Simulation summary

At the LAK level, ZrTiN₂H₂ (P4mm) (remark: doubtful: it includes the strain energy of another functional's geometry) shows a mixing enthalpy with respect to P4/nmm ZrNH and P4/nmm TiNH of 30.36 meV/atom.